formula  case  functional  remark  log10[uptake rate on W(110) / uptake rate on Si3N4] at 250 °C  log10[uptake rate on W(110) / uptake rate on Si3N4] at 400 °C
bare W(110) vs. amorphous Si3N4, NH2 and NH densities 4.3 and 4.3 nm⁻²  initial uptake of MoCl5 after the inhibitor p-toluidine (100 Pa; a layer with a one-molecule gap in each cell wherever it stays), under 10 Pa of precursor  transition-state theory on rev-vdW-DF2//r2SCAN+rVV10 (no better than guessing on published processes)  this method missed its lab check on sticking probabilities; first steps on ideal surfaces, not a film's selectivity; one patch of a glass that a learned potential made; the slab has a lower form; this approach missed its lab check on selectivity; uptake on Si3N4 may be too high; uptake on W(110) may be too high  0.0  0.5